## Ge3Si in P3m1, neutral Li interstitial, 36-atom cell
DFT (PBEsol) results
calculated gap between filled and empty levels: 0.000 eV

## GeCSi10 in Cm
DFT (r2SCAN) results
hole mass (harmonic mean over directions): 0.238 m_e